First-principles data

crystal & symmetry & theory & result \\
\hline
ZnNi$_{5}$Y$_{12}$ & Immm & DFT (r2SCAN) & Ni–Ni nearest-neighbor distance 2.35 angstrom; minimum yttrium–nickel bond distance d$_{min}$ 2.70 angstrom; minimum yttrium–zinc bond distance d$_{min}$ 3.27 angstrom \\
La3Pd7Au2 & R-3m & DFT (r2SCAN) & Pd–Pd nearest-neighbor distance 2.73 angstrom; minimum palladium–gold bond distance d$_{min}$ 2.79 angstrom; minimum lanthanum–palladium bond distance d$_{min}$ 3.11 angstrom; minimum lanthanum–gold bond distance d$_{min}$ 3.18 angstrom \\